Calculations on a single Hf adatom at a B step (with a triangular microfacet) of Pd(111) with transition-state theory on r2SCAN+rVV10 with PBEsol's prefactor (remark: this method missed its lab check on barriers; the adatom is metastable, as it's lower once it enters or rearranges the surface; the slab's magnetism may be an artefact) yield a hopping rate per path for step descent at 25 °C of 1.9e-12 s⁻¹, a hopping rate per path for step descent at 100 °C of 1.1e-07 s⁻¹, a hopping rate per path for step descent at 250 °C of 0.032 s⁻¹ and a hopping rate per path for step descent at 400 °C of 33 s⁻¹. Calculations on a single Hf atom adsorbed at a close-packed step of Ta(110) with transition-state theory on PBEsol (remark: the same calculation in r2SCAN+rVV10 missed its lab check on barriers) yield a hopping rate per path for step descent at 25 °C of 5.7e-16 s⁻¹, a hopping rate per path for step descent at 100 °C of 1.9e-10 s⁻¹, a hopping rate per path for step descent at 250 °C of 0.00037 s⁻¹ and a hopping rate per path for step descent at 400 °C of 1.1 s⁻¹. With transition-state theory on r2SCAN+rVV10 with RPBE's prefactor, we obtain for a single Cr atom adsorbed at an A-type, square-microfaceted step of Co(0001) (remark: this method missed its lab check on barriers; functionals disagree on its spin) a hopping rate per path for step descent at 25 °C of 5500 s⁻¹, a hopping rate per path for step descent at 100 °C of 280000 s⁻¹, a hopping rate per path for step descent at 250 °C of 2.5e+07 s⁻¹ and a hopping rate per path for step descent at 400 °C of 2.9e+08 s⁻¹. With transition-state theory on r2SCAN+rVV10, we obtain for a single Mg atom adsorbed at a close-packed step of Ir(100) (remark: this method missed its lab check on barriers) a hopping rate per path for step descent at 25 °C of 1.8e-05 s⁻¹, a hopping rate per path for step descent at 100 °C of 0.059 s⁻¹, a hopping rate per path for step descent at 250 °C of 610 s⁻¹ and a hopping rate per path for step descent at 400 °C of 100000 s⁻¹. Calculations on a single Al atom adsorbed at a close-packed step of Rh(100) with transition-state theory on RPBE with PBEsol's prefactor (remark: the same calculation in r2SCAN+rVV10 missed its lab check on barriers) yield a hopping rate per path for step descent at 25 °C of 1.7e-07 s⁻¹, a hopping rate per path for step descent at 100 °C of 0.0015 s⁻¹, a hopping rate per path for step descent at 250 °C of 49 s⁻¹ and a hopping rate per path for step descent at 400 °C of 16000 s⁻¹. With transition-state theory on r2SCAN+rVV10 with PBEsol's prefactor, we obtain for one adsorbed chromium atom at a step with a triangular microfacet (B type) on the (0001) surface of hafnium (remark: this method missed its lab check on barriers; the slab's magnetism may be an artefact) a hopping rate per path for step descent at 25 °C of 1.3e-07 s⁻¹, a hopping rate per path for step descent at 100 °C of 0.00097 s⁻¹, a hopping rate per path for step descent at 250 °C of 25 s⁻¹ and a hopping rate per path for step descent at 400 °C of 7200 s⁻¹. With transition-state theory on PBEsol with r2SCAN+rVV10's prefactor, we obtain for a single W atom adsorbed at an A-type, square-microfaceted step of Cu(111) (remark: the same calculation in r2SCAN+rVV10 missed its lab check on barriers; the adatom is metastable, as it's lower once it enters or rearranges the surface) a hopping rate per path for step descent at 25 °C of 3.5e-05 s⁻¹, a hopping rate per path for step descent at 100 °C of 0.079 s⁻¹, a hopping rate per path for step descent at 250 °C of 520 s⁻¹ and a hopping rate per path for step descent at 400 °C of 69000 s⁻¹. Calculations on a lone Ru adatom at an A step (square microfacet) of Ru(0001), with W at every third step-edge site with transition-state theory on r2SCAN+rVV10 with PBEsol's prefactor (remark: this method missed its lab check on barriers; the slab's magnetism may be an artefact; the added element's arrangement is assumed) yield a hopping rate per path for step descent at 25 °C of 0.00046 s⁻¹, a hopping rate per path for step descent at 100 °C of 0.71 s⁻¹, a hopping rate per path for step descent at 250 °C of 3100 s⁻¹ and a hopping rate per path for step descent at 400 °C of 320000 s⁻¹. Calculations on a single In atom adsorbed at an A-type, square-microfaceted step of Al(111) with transition-state theory on RPBE with r2SCAN+rVV10's prefactor (remark: the same calculation in r2SCAN+rVV10 missed its lab check on barriers; only a scale, as the barrier is under 3 kT) yield a hopping rate per path for step descent at 400 °C of 9.6e+10 s⁻¹. With transition-state theory on r2SCAN+rVV10 with PBEsol's prefactor, we obtain for a single Au atom adsorbed at a close-packed step of Nb(110) (remark: this method missed its lab check on barriers; the program warned about an electronic state; the slab's magnetism may be an artefact) a hopping rate per path for step descent at 25 °C of 8100 s⁻¹, a hopping rate per path for step descent at 100 °C of 340000 s⁻¹, a hopping rate per path for step descent at 250 °C of 2.4e+07 s⁻¹ and a hopping rate per path for step descent at 400 °C of 2.5e+08 s⁻¹. With transition-state theory on r2SCAN+rVV10, we obtain for a single Ru adatom at an A step (with a square microfacet) of Re(0001) (remark: this method missed its lab check on barriers) a hopping rate per path for step descent at 25 °C of 2.2e-06 s⁻¹, a hopping rate per path for step descent at 100 °C of 0.011 s⁻¹, a hopping rate per path for step descent at 250 °C of 160 s⁻¹ and a hopping rate per path for step descent at 400 °C of 35000 s⁻¹.